At the DFT-r2SCAN level, EuPaIr2 [Pmmn] shows a 5d-projected local density of states at the Fermi level per eV per europium atom of 0.50, a 4f-projected local density of states at the Fermi level per eV per europium atom of 0.92, a 6d-projected local density of states at the Fermi level per eV per protactinium atom of 0.56, a 5f-projected local density of states at the Fermi level per eV per protactinium atom of 0.65 and a 5d-projected local density of states at the Fermi level per eV per iridium atom of 0.14. At the r2SCAN+U level, CrTaO4 [C2/m] shows an n-type DOS effective mass of 2.1 m₀, an effective density of states for electrons at T = 300 K of 7.8e+19 cm^-3, an energy separation to the next conduction band of the same spin of 0.09 eV, an effective mass (holes) of 1.6 m₀, a valence band DOS mass of 2.5 m₀ and a hole effective density of states (Nv) at 300 K of 9.8e+19 cm^-3.